Simulation summary

pristine wurtzite ZnO(10-10), surface Zn atom (bonded to 3 O, and to F of the adsorbate; level with the adsorbate-free surface's top heavy atom; Zn-O 1.89 to 2.02 Å, Zn-adsorbate F 2.07 Å) beside reacted HF (split into F (on Zn) and H (on O)), coverage 0.75 per nm² / PBEsol ΔSCF on r2SCAN+rVV10 geometries (remark: its lab check passed, but had no case like this; other products may be lower) / ΔBE(Zn 2p3/2) vs. the substrate peak: 0.27 eV
C (Fd-3m), Mg on C's site next to N on C's site, charge +1, spin 1, about C3v symmetry, nucleus: C with 4 C at 1.49 to 1.56 Å, 1.49 Å from the atom with the most spin, mean of 6 alike / r2SCAN on HSE06 geometries (remark: in a test radical the isotropic part was over 25% off the all-electron value) / isotropic ¹³C hyperfine coupling constant: -5.99 MHz / ¹³C anisotropic hyperfine parameter b (A∥ = a + 2b): 1.44 MHz
rutile SnO2, clean (110) surface, ordered monolayer of the carboxylic acid C3H6O2 (R-COOH → RCOO* + H*, R = ethyl, H* on a surface anion), 4.66 molecules per nm², 2 per cell / BEEF-vdW on rev-vdW-DF2 geometries (remark: this kind of calculation missed its lab check; sensitive to the slab's thickness; such changes were mostly too negative; not every molecule is bonded to the surface; protons moved, so the layer isn't quite the equation's product) / work function shift relative to the uncoated surface, from the vacuum potential step in the absence of band bending: -2.35 eV
AlN, vacancy-Be pair (V_{Al}–Be_{Al}), charge -1, spin 3/2, about Cs symmetry, nucleus: Al with 4 N at 1.85 to 1.90 Å, 3.79 Å from the atom with the most spin, mean of 2 alike / PBEsol on HSE06 geometries (remark: a state with opposed spins is lower; the ground state is unsure) / ²⁷Al quadrupolar coupling constant: -3.64 MHz / Voronoi atomic spin population ρ: 0.003 electrons
N in place of O at the (101) twin boundary in m-HfO2, substituting on the most open O site, charge -1, one solute atom per 0.82 nm² / r2SCAN meta-GGA (remark: not checked against measurements; no finite-size charge correction) / bulk-to-segregation-site energy difference for the solute, substitutional in bulk HfO2 as reference (negative = exothermic segregation): 0.19 eV
HfN (Fm-3m), Ir migration by the vacancy mechanism, on N's site, paired with a vacancy of N / PBEsol on r2SCAN geometries (remark: not checked against measurements) / vacancy–solute binding energy, positive for attraction: 0.05 eV
near-interface Hf_Si in the HfO2/Si(001) system, 2.7 Å into the Si from interface 2, the lower (001) face of Si against HfO2, at a site bonded to 4 Si / HSE06 hybrid DFT (remark: one site in one model; includes a wider rearrangement of the stack; not converged with the cell's size; its depth differs with its charge) / defect effective U parameter centered on charge state +1: 0.14 eV
4H-SiC (P63mc), As on Si's site next to Ti on Si's site, 4H polytype, charge 0, spin 1/2, on the hexagonal site of Si and the quasi-cubic site of Si, about Cs symmetry, nucleus: Si with 4 C at 1.83 to 1.90 Å, 3.11 Å from the atom with the most spin, mean of 2 alike / r2SCAN on HSE06 geometries (remark: rough, as it's sensitive to the k-mesh; the isotropic part lacks core polarization) / A_iso(²⁹Si): -24.8 MHz / silicon-29 dipolar hyperfine coupling constant (A∥ − A_iso)/2: -1.20 MHz
B–N bond breaking in the BN model cluster B(NH2)2–NHB(NH2)2 by HF2⁻ in water, 3 further explicit waters, etchant at 1 mol/L, associative path / r2SCAN-D4/SMD//B3LYP-D4 (remark: this method missed its lab check; the change with temperature is unreliable) / log₁₀(k_TST/s⁻¹) per bond (80 °C, [etchant] = 1 M): 3.5
the reaction Ni(iPr-dad)2* → Ni(iPr-dad)* + iPr-dad* on Al/Ni-terminated NiAl(110) precovered with 1.8 CH3CH(CH2)CH3 per nm², 1.64 nm² cell, iPr-dad: 1,4-diisopropyl-1,4-diazabutadiene / rev-vdW-DF2 (remark: this method missed its lab check on clean surfaces' barriers; any barrier to entering the layer is left out; DFT didn't follow the whole path) / TS energy vs. gas-phase reactant: -0.26 eV
Ti(NH3)CpCl adsorbed on N/Ti-terminated TiN(100) / optB88-vdW//rev-vdW-DF2 (remark: the same calculation in rev-vdW-DF2 missed its lab check) / formation energy relative to Ti(s), CH4(g), HCl(g), NH3(g) and H2(g): 1.37 eV
gaseous BMe(NH2), name: amido(methyl)boron / binary-encounter-Bethe (BEB) theory on G0W0 levels//ωB97X-D3(BJ) (remark: not checked against measurements) / total ionisation cross section σ_ion for 8 eV electrons: 0.0569 Å² / total ionisation cross section σ_ion for 10 eV electrons: 0.355 Å² / total ionisation cross section σ_ion for 12 eV electrons: 0.683 Å² / total ionisation cross section σ_ion for 15 eV electrons: 1.50 Å² / total ionisation cross section σ_ion for 20 eV electrons: 3.27 Å² / total ionisation cross section σ_ion for 30 eV electrons: 5.83 Å²